Computed values

Compound, Space group, Case, Theory, Remark, Isotropic ⁹¹Zr hyperfine coupling a [MHz]
monoclinic ZrO2, No. 14, "pair made of Zr-site Sr and Zr-site Nb (SrZr–NbZr), charge 0, spin 1/2, about C1 symmetry, nucleus: Zr with 7 O at 1.98 to 2.49 Å, 2.1 Å from the atom with the most spin", r2SCAN on HSE06 geometries, this charge is never the stable one; the isotropic part is numerically unsure by about 3 MHz; the isotropic part lacks core polarization; in a test radical the isotropic part was over 25% off the all-electron value, 12.5
HfZrO4, No. 7, "pair made of an interstitial H atom and Hf-site Sr (H_i–Sr_Hf), polar orthorhombic phase, Hf and Zr in alternate (001) planes, charge 0, spin 1/2, about C1 symmetry, nucleus: Zr with 7 O at 2.02 to 2.31 Å, 2.1 Å from the atom with the most spin", PBEsol on HSE06 geometries, this charge is never the stable one; the isotropic part is numerically unsure by about 3 MHz; the isotropic part lacks core polarization, 10.9